Compound; Space group; Case; Functional; Result
SnGe2; #164; -0.5% biaxial strain in the (0001) plane; PET-OMat-S (machine-learned potential); "elastic strain energy 0.493 meV atom⁻¹; mean in-plane stress σ_∥ (positive = tensile) -0.565 GPa"
fergusonite LaNbO4; #15; -1.2% biaxial strain in the (001) plane; PET-OMAD-S (machine-learned potential); "elastic strain energy 1.740 meV atom⁻¹; mean in-plane stress σ_∥ (positive = tensile) -1.570 GPa"
α-CuGaO2; -; +1.6% uniaxial strain along [0001]; MACE-MPA-0 (machine-learned potential); "elastic strain energy 3.046 meV atom⁻¹; uniaxial stress (tension positive) 5.305 GPa"
Ca2Mg2Au4AlGa; #21; -1.5% biaxial strain in the (010) plane; DFT-r2SCAN; "elastic strain energy 2.081 meV atom⁻¹; mean in-plane stress σ_∥ (positive = tensile) -1.211 GPa"
AlAs; -; +2% biaxial strain in the (111) plane, other dimensions held; GFN1-xTB (tight binding); "elastic strain energy 7.995 meV atom⁻¹; mean in-plane stress σ_∥ (positive = tensile) 2.818 GPa"
GaAl3PAs3; #38; -3% biaxial strain in the (001) plane; GFN1-xTB (tight binding); "elastic strain energy 11.79 meV atom⁻¹; mean in-plane stress σ_∥ (positive = tensile) -2.992 GPa"
RbCaH2F; #123; +0.8% uniaxial strain along [100]; DFT-r2SCAN; "elastic strain energy 0.195 meV atom⁻¹; uniaxial stress (tension positive) 0.430 GPa"
CdTe; -; +1% uniaxial strain along [111]; DFT-r2SCAN; "elastic strain energy 0.491 meV atom⁻¹; uniaxial stress (tension positive) 0.521 GPa"
Nb2FePtSn2; I-42d; +1.5% biaxial strain in the (100) plane; DFT-r2SCAN; "elastic strain energy 7.551 meV atom⁻¹; mean in-plane stress σ_∥ (positive = tensile) 4.199 GPa"
BaMgAsBr; P4/nmm; +2% biaxial strain in the (110) plane, other dimensions held; DFT-r2SCAN; "elastic strain energy 5.752 meV atom⁻¹; mean in-plane stress σ_∥ (positive = tensile) 1.491 GPa"
HfSnS2Se2; P-3m1; -1.5% biaxial strain in the (0001) plane; PET-MAD-S 1.6+D3(BJ) (machine-learned potential); "elastic strain energy 5.280 meV atom⁻¹; mean in-plane stress σ_∥ (positive = tensile) -2.417 GPa"
Li3NbO4; #139; +1.5% biaxial strain in the (110) plane, other dimensions held; vdW-DF2; "elastic strain energy 2.542 meV atom⁻¹; mean in-plane stress σ_∥ (positive = tensile) 3.223 GPa"
wurtzite GaN; P63mc; -1.2% uniaxial strain along [1-100]; DFT-r2SCAN; "elastic strain energy 1.570 meV atom⁻¹; uniaxial stress (tension positive) -3.629 GPa"
Sb2Se2Te; #166; +3% shear strain between [11-20] and [0001]; DFT (LDA); "elastic strain energy 3.132 meV atom⁻¹; shear component of the stress tensor 1.210 GPa"
high-temperature Ru2Ge3; -; +3% biaxial strain in the (001) plane; DFT-r2SCAN; "elastic strain energy 27.43 meV atom⁻¹; mean in-plane stress σ_∥ (positive = tensile) 9.211 GPa"
Cd2Zn3S2Te3; R3m; +1.6% biaxial strain in the (0001) plane; DFT-r2SCAN; "elastic strain energy 4.126 meV atom⁻¹; mean in-plane stress σ_∥ (positive = tensile) 1.479 GPa"